Calculations on Ac2S2Te in P-3m1 with HSE06 yield an a-axis length of 4.889 Å, a length of lattice vector c of 8.026 Å, a ρ_calc of 6.453 g/cm^3, an average nearest-neighbour interatomic distance of 3.051 Å and an average distance between S and its 4 nearest neighbours of 2.942 Å. Calculations on TaWSe3S in Pm (+0.75% biaxial strain in the (001) plane) with r2SCAN+D3(BJ) yield an a-axis length of 5.847 Å, a cell length b of 3.373 Å, a length of lattice vector c of 6.593 Å, a ρ_calc of 8.457 g/cm^3, an average nearest-neighbour interatomic distance of 2.494 Å and a shortest bond length from Ta to its first coordination sphere of 2.439 Å. With r²SCAN, we obtain for WGeSi in Cmmm an a-axis length of 4.625 Å, a cell length b of 7.988 Å, a length of lattice vector c of 4.623 Å, a ρ_calc of 11.07 g/cm^3 and an average nearest-neighbour interatomic distance of 2.622 Å. Calculations on Ba2CdTeO6 in Fm-3m with HSE06 yield an a-axis length of 8.367 Å, a ρ_calc of 6.926 g/cm^3 and an average nearest-neighbour interatomic distance of 2.162 Å. Calculations on ordered Hf0.75Ti0.25N in Cmmm with r²SCAN yield an a-axis length of 6.302 Å, a cell length b of 8.930 Å, a length of lattice vector c of 3.167 Å, a ρ_calc of 11.91 g/cm^3 and an average nearest-neighbour interatomic distance of 2.226 Å. With r²SCAN, we obtain for ordered Sc4ZrZn0.5Hg0.5 in I4/mmm (+2% uniaxial strain along [110]) an a-axis length of 4.648 Å, a length of lattice vector c of 25.84 Å, a ρ_calc of 4.808 g/cm^3, an average nearest-neighbour interatomic distance of 3.074 Å, a shortest bond length from Zn to its first coordination sphere of 2.958 Å and a longest Zn bond length in the first coordination shell of 3.311 Å. With HSE06, we obtain for InGaS2Se in Cm an a-axis length of 3.834 Å, a cell length b of 5.599 Å, a length of lattice vector c of 6.859 Å, a ρ_calc of 4.250 g/cm^3, an average nearest-neighbour interatomic distance of 2.366 Å and an average distance between In and its 4 nearest neighbours of 2.506 Å. Calculations on scandium orthoniobate in C2/m with HSE06 yield an a-axis length of 12.85 Å, a cell length b of 3.889 Å, a length of lattice vector c of 6.833 Å, a ρ_calc of 4.107 g/cm^3, an average nearest-neighbour interatomic distance of 1.922 Å and a β (conventional cell) of 107.1 deg.